formula, space group, case, theory, γ_surf [J m-2]
(010) Al2AsGaP2 surface, "Imm2, orthorhombic", film thickness 3.9 Å, r2SCAN+D3(BJ), 0.9